r2SCAN run on YNpO4(OH)2 [#2], Np-237 Moessbauer spectrometry finished: Np Mössbauer isomer shift with respect to NpAl2 = -81 mm/s, electric quadrupole interaction parameter eQV_zz for neptunium = -125.08 mm/s, EFG V_zz (Np) = -63.9 ×10²¹ V/m², Np quadrupolar asymmetry parameter η_Q = 0.38
r²SCAN+rVV10 run on NaNpSe2 [R-3m], 237Np Mössbauer spectrum finished: Np Mössbauer isomer shift with respect to NpAl2 = 23 mm/s
r2SCAN run on CsCaNpCl6 [P-31c], 237Np Mössbauer spectrum finished: Np Mössbauer isomer shift with respect to NpAl2 = 29 mm/s
r2SCAN run on fluorite NpO2, Np-237 Moessbauer spectrometry finished: Np Mössbauer isomer shift with respect to NpAl2 = -4 mm/s, electric quadrupole interaction parameter eQV_zz for neptunium = 0.00 mm/s
r2SCAN run on Ba2NpHfO6 [#12], Np-237 Moessbauer spectrometry finished: Np Mössbauer isomer shift with respect to NpAl2 = -11 mm/s
r2SCAN run on CsRb2NpCl6 [#14], Np-237 Moessbauer spectrometry finished: Np Mössbauer isomer shift with respect to NpAl2 = 30 mm/s
r²SCAN+rVV10 run on Cs3Pm3NpS8 [R-3m], 237Np Mössbauer spectrum finished: Np Mössbauer isomer shift with respect to NpAl2 = -3 mm/s
r2SCAN run on LaYNpO6 [P-31c], 237Np Mössbauer spectrum finished: Np Mössbauer isomer shift with respect to NpAl2 = -61 mm/s